Task: estimate the PBEsol result for N in the symmetric tilt Σ3(111)/[1-10] GB of fcc Cu (one solute per 0.66 nm² of boundary area) (remark: the same calculation in r2SCAN missed its lab check).
Answer: solute trapping energy at the most stable trap site relative to an interstitial site in bulk Cu, negative if trapped -0.09 eV